* PtPd2Al (I4/mcm), Ga substituting for Pt, 1 in 8: DFT (PBEsol) substitution energy -0.72 eV
* Sn3Sr5 (Fmmm, orthorhombic), As replacing Sn (8-fold site), 1 out of 12: PET-OMat-S+D3(BJ) (machine-learned potential) substitution energy -0.53 eV
* Al3Cu2 (P-3m1, trigonal), Bi replacing Al (11-fold site), 1 out of 18: DFT (LDA) (remark: doubtful: it includes the strain energy of another functional's geometry) substitution energy 2.03 eV
* ordered Rb2Cd0.5Zn0.5Sn (C2/m, monoclinic), Ag replacing Zn, 1 out of 4: SevenNet-l3i5+D3(BJ) (machine-learned potential) substitution energy 0.11 eV